{"compound": "CsAuOF2", "space_group": "P21/m", "method": "hybrid DFT (HSE06)", "computed bandgap energy [eV]": 2.85}
{"compound": "Ta3Os2Ir5Cu10", "space_group": "P4/mmm", "method": "DFT-PBE", "computed bandgap energy [eV]": 0.00}